First-principles data

trigonal Al3 As1 Ga1 N3 (#156); hybrid DFT (HSE06); N(E) within ~0.2 eV of EF 0.042 states/eV per atom